{"formula": "SiH adsorbed on Co/Si-terminated CoSi(100)", "xc": "rev-vdW-DF2", "remark": "this method missed its lab check", "formation energy with SiH4(g) and H2(g) as reference states [eV]": -0.48}
{"formula": "NH2NH adsorbed on the (0001) face of ruthenium already covered with 1.9 cyclopentadienyl ligands per square nanometer", "case": "simulation cell of 1.59 nm² in the surface plane", "xc": "optB88-vdW//rev-vdW-DF2", "remark": "the same calculation in rev-vdW-DF2 missed its lab check on clean surfaces", "formation energy with NH3(g) and H2(g) as reference states [eV]": 0.41}
{"formula": "cyclo[CCCHCHCH] adsorbed on Si-terminated C49-TiSi2(021) (axes a < c < b)", "xc": "rev-vdW-DF2", "remark": "this method missed its lab check", "formation energy with CH4(g) and H2(g) as reference states [eV]": 5.46}
{"formula": "atomic H coadsorbed with 6.0 preadsorbed CO per nm² on Rh(111)", "case": "simulation cell of 1.01 nm² in the surface plane", "xc": "r2SCAN+rVV10//rev-vdW-DF2", "remark": "the same calculation in rev-vdW-DF2 missed its lab check on clean surfaces; the slab's lower magnetic state isn't used", "ΔE_f (vs. H2(g)) [eV]": -0.62, "coverage-induced change in adsorption energy from the clean surface (positive if weaker) [eV]": 0.02}
{"formula": "CH3C(C)(CH3)NH2 on Mo(110)", "xc": "rev-vdW-DF2", "remark": "this method missed its lab check", "formation energy referenced to gas-phase CH4, NH3 and H2 [eV]": 1.64}
{"formula": "adsorbed Ti(C6H6)(NH3) on N/Ti-terminated TiN(100)", "xc": "r2SCAN+rVV10//rev-vdW-DF2", "remark": "the same calculation in rev-vdW-DF2 missed its lab check", "formation energy (reference phases: Ti(s), CH4(g), NH3(g), H2(g)) [eV]": 5.85}
{"formula": "tmm adsorbed on Si-terminated tetragonal WSi2(112)", "case": "tmm: trimethylenemethane", "xc": "optB88-vdW//rev-vdW-DF2", "remark": "the same calculation in rev-vdW-DF2 missed its lab check", "formation energy with CH4(g) and H2(g) as reference states [eV]": 2.54}
{"formula": "cyclo[C(CH2CH3)(O)CHCCHCH] adsorbed on Ir(211)", "xc": "rev-vdW-DF2", "remark": "this method missed its lab check", "formation energy referenced to gas-phase CH4, H2O and H2 [eV]": 5.97}
{"formula": "O vacancy near the interface of orthorhombic Hf0.5Zr0.5O2(100) on amorphous SiO2", "case": "3.0 Å into the amorphous SiO2 from interface 1, at a site bonded to 2 Si, Fermi level at the VBM of orthorhombic Hf0.5Zr0.5O2, against O2 molecules", "xc": "hybrid DFT (HSE06)", "remark": "one site in one model; not checked against measurements", "formation energy (q = +2) [eV]": 0.73, "formation energy (q = +1) [eV]": 3.56, "formation energy (q = 0) [eV]": 5.44}
{"formula": "a-In-Ga-Zn-O (In:Ga:Zn = 2:1:3) containing an O_i defect", "case": "at a site where it rests at charge 0 as a peroxide ion, with O bonded to Zn at 1.99 Å, Zn at 2.01 Å, Zn at 2.41 Å, and O bonded to Zn at 2.05 Å, Zn at 2.18 Å, In at 2.27 Å, Fermi level at the conduction band minimum, against ½O2", "xc": "HSE06 (relaxed in HSE06)", "remark": "a learned potential made the glass; not checked against measurements, and a related check on crystals missed; one site in one model", "defect formation energy, q = -1 [eV]": 0.56}
{"formula": "single F-for-O substitution in a low-density model of amorphous InGaZnO4 at 4.75 g/cm³", "case": "O site with d(O–Zn) = 2.06 Å and d(O–In) = 2.07, 2.09 Å in the defect-free cell, ε_F at CBM, μ = ½E(F2) and ½E(O2)", "xc": "DD-PBE0", "remark": "a learned potential made the glass; not checked against measurements; one site in one model", "defect formation energy, q = +1 [eV]": -0.38, "defect formation energy, q = -1 [eV]": -1.67}
{"formula": "interstitial Cl in amorphous In-Ga oxide (In:Ga = 1:1)", "case": "at a site where it rests at charge -1 as a chloride ion, with Cl bonded to In at 2.59 Å, In at 2.85 Å, In at 2.97 Å, Fermi level at the conduction band minimum, against ½Cl2", "xc": "DD-PBE0", "remark": "a learned potential made the glass; not checked against measurements; one site in one model", "defect formation energy, q = -1 [eV]": -1.19}
{"formula": "self-trapped holes (a peroxide at charge +2) in amorphous In-Ga-Zn oxide (In:Ga:Zn = 3:1:2)", "case": "on atoms within a few Å of an O site at the top of the valence band, originally bonded to Ga at 1.97 Å, Zn at 1.97 Å, Zn at 2.01 Å, Zn at 2.03 Å, Fermi level at the conduction band minimum, against the perfect film", "xc": "hybrid DFT (HSE06)", "remark": "a learned potential made the glass; not checked against measurements, and a related check on crystals missed; one site in one model", "defect formation energy, q = +2 [eV]": 2.70}
{"formula": "a-In-Ga-Zn-O (In:Ga:Zn = 2:1:2) containing an O_i defect", "case": "at a site where it rests at charge 0 as a peroxide ion, with O bonded to Zn at 1.99 Å, Zn at 2.05 Å, and O bonded to Ga at 2.10 Å, In at 2.24 Å, Zn at 2.25 Å, Fermi level at the conduction band minimum, against ½O2", "xc": "DD-PBE0", "remark": "a learned potential made the glass; not checked against measurements, and a related check on crystals missed; a single hole may be bound too weakly; one site in one model", "defect formation energy, q = -1 [eV]": 0.35}
{"formula": "CNH2 adsorbed on the N-terminated (10-11) surface of ε-TaN", "xc": "rev-vdW-DF2", "remark": "this method missed its lab check", "formation energy referenced to gas-phase CH4, NH3 and H2 [eV]": 0.44}
{"formula": "cyclo-CCCHCHCH_ads at the Al/Sc-terminated Al3Sc(111) surface", "xc": "rev-vdW-DF2", "remark": "this method missed its lab check", "formation energy with CH4(g) and H2(g) as reference states [eV]": 5.21}